Simulation summary

| Compound | Symmetry | System | Theory | Mean atomic volume [Å^3/atom] |
|---|---|---|---|---|
| NaAlTe2 | #140 | (001) plane strained biaxially by -1.5% | PBE | 29.5 |
| InFe2GaO6 | #164 | - | MACE-MPA-0 (machine-learned potential) | 11.7 |